DFT results

Q: What does r²SCAN give for 197Au Mössbauer spectroscopy of tetragonal CuAuGa4 (P4/mmm)?
A: The quadrupole splitting (QS) at the Au site is -0.81 mm/s, the electric field gradient (EFG) Vzz at gold nuclei is -7.64 ×10²¹ V/m² and the asymmetry parameter of the electric field gradient at Au is 0.00.

Task: estimate the r²SCAN result for 193Ir Mössbauer spectroscopy of tetragonal Ir (P42/mnm).
Answer: quadrupole splitting (QS) at the Ir site 0.48 mm/s, electric field gradient (EFG) Vzz at iridium nuclei 3.10 ×10²¹ V/m² and asymmetry parameter of the electric field gradient at Ir 0.28

Task: estimate the r²SCAN result for the 193Ir Mössbauer spectrum of Mg8NiIr2 (C2/m).
Answer: quadrupole splitting (QS) at the Ir site 0.86 mm/s, electric field gradient (EFG) Vzz at iridium nuclei 4.99 ×10²¹ V/m² and asymmetry parameter of the electric field gradient at Ir 0.87

Q: What does r²SCAN give for 197Au Mössbauer spectroscopy of monoclinic AuAlS2 (P2/c)?
A: The quadrupole splitting (QS) at the Au site is -4.01 mm/s, the electric field gradient (EFG) Vzz at gold nuclei is -37.7 ×10²¹ V/m² and the asymmetry parameter of the electric field gradient at Au is 0.15.

Task: estimate the r²SCAN result for 193Ir Mössbauer spectroscopy of tetragonal Rb4IrO4 (I4/m).
Answer: quadrupole splitting (QS) at the Ir site 8.19 mm/s, electric field gradient (EFG) Vzz at iridium nuclei 53.1 ×10²¹ V/m² and asymmetry parameter of the electric field gradient at Ir 0.00

Q: What does r²SCAN give for 193Ir Mössbauer spectroscopy of orthorhombic IrPSe (Pca21)?
A: The quadrupole splitting (QS) at the Ir site is -0.80 mm/s, the electric field gradient (EFG) Vzz at iridium nuclei is -4.91 ×10²¹ V/m² and the asymmetry parameter of the electric field gradient at Ir is 0.62.

Q: What does r²SCAN give for the 193Ir Mössbauer spectrum of LiTa3Ir4Sb4 (I-42m)?
A: The quadrupole splitting (QS) at the Ir site is -0.59 mm/s, the electric field gradient (EFG) Vzz at iridium nuclei is -3.45 ×10²¹ V/m² and the asymmetry parameter of the electric field gradient at Ir is 0.84.

Q: What does r²SCAN give for 197Au Mössbauer spectroscopy of tetragonal Hf2Ir2Au (P4/mbm)?
A: The quadrupole splitting (QS) at the Au site is 2.87 mm/s, the electric field gradient (EFG) Vzz at gold nuclei is 27.1 ×10²¹ V/m² and the asymmetry parameter of the electric field gradient at Au is 0.00.